We ran DFT-PBEsol on the band of the bend of OH bonded to Si (the highest in wavenumber of 3 such; one mode per cell) at the reacting site before the step Mg-O-H* + HfCl4 → Mg-O-HfCl3* + HCl (earlier: MgCp2 binds at O-H and loses Cp as CpH, then H2O replaces the grafted group's Cp with OH, releasing CpH) on α-cristobalite SiO2(101) with 4.9 single silanols per nm² (1.6 nm² cell) (remark: not checked against measurements; other bonds also changed, which the equation doesn't show) and found that its IR intensity per cell with the field normal to the surface is 32 km/mol.